At the HSE06 on r2SCAN+rVV10 geometries level, Ba-doped antipolar orthorhombic Pbca HfO2 with 6.25% Ba on the cation sites and 3.12% charge-compensating O vacancies on the O sites (film constrained in plane to the (111) net of the polar phase, biaxially strained by 0%, own lowest-energy orientation, alloy modeled by one Hf30Ba2O62 SQS) (remark: not checked against measurements) shows a highest filled level relative to the polar Pca21 film's (aligned at the anions) of -0.10 eV and a lowest empty level relative to the polar Pca21 film's (aligned at the anions) of 0.20 eV.
At the HSE06 on r2SCAN+rVV10 geometries level, the tetragonal (P42/nmc) phase of HfO2 doped with La on 12.5% of cation sites, with 3.12% of the O sites vacant for charge compensation (film constrained in plane to the (111) net of the polar phase, biaxially strained by 0%, own lowest-energy orientation, alloy modeled by one Hf28La4O62 SQS) (remark: not checked against measurements; the tetragonal cell is distorted, and is tetragonal only on average; nearer to cubic than to tetragonal) shows a highest filled level relative to the polar Pca21 film's (aligned at the anions) of -0.05 eV and a lowest empty level relative to the polar Pca21 film's (aligned at the anions) of 0.01 eV.